First-principles data

formula & symmetry & system & theory & lowest ω$_{opt}$(Γ) (< 0 if imaginary) [1/cm] \\
\hline
w-BN & P63mc & -1.2% biaxial strain in the (0001) plane & PBE+D4 & 475.1 \\
CNTiW & P2/m, no. 10 & - & PET-OMat-S (machine-learned potential) & 125.4 \\
O$_{6}$Pb$_{2}$TiZr & P4mm, no. 99 & biaxial ε$_{∥}$ = +1.2%, (001) plane & r²SCAN+rVV10 & -99.72 \\
Eu$_{4}$HgS$_{6}$Sn & P$\bar{3}$m1, no. 164 & - & PET-OMat-S (machine-learned potential) & 18.74 \\